DFT results

[HSE06] cubic MnTlCs2Cl6 (space group #225): net magnetic moment = 0.40 μB per atom
[HISS+SOC] tetragonal InMg3Sr8Ba4 (space group #107): theoretical band gap = 0.00 eV
[MACE-MPA-0 (machine-learned potential)] tetragonal SnNi2Ti2 (space group #136): lowest optical phonon at the zone centre (negative if imaginary) = 83.00 cm⁻¹
[PBEsol] trigonal Sn6PdPt2 (space group #164): lattice constant a = 4.539 Å, lattice constant c = 11.27 Å, density = 9.981 g/cm³, mean distance to the nearest neighbour = 2.784 Å, shortest distance between two atoms = 2.777 Å
[r²SCAN+rVV10] La3CrAlS7 (space group P63), neutral S vacancy (site 3 of 3), 24-atom cell: net spin moment of the cell = 8 μB, largest spin moment on one atom = 3.537 μB
[PBEsol+DMFT] Ru2Co2CuAl5 (space group P4/mmm): theoretical band gap = 0.00 eV
[PBEsol] CrNiN2 (space group I-42d), (110) surface, 4.5 Å film: density of states within about 0.2 eV of the Fermi level = 0.631 states/eV per atom, spin polarisation near the Fermi level = 17.71 %, largest spin moment on one atom = 0.622 μB
[PET-MAD-S 1.6 (machine-learned potential)] tetragonal Au3AgPt4W4 (space group #107): highest zone-centre vibration of the computed cell = 194.4 cm⁻¹, energy of mixing from WPtAg and WPtAu in the P4/nmm structure = -3.270 meV/atom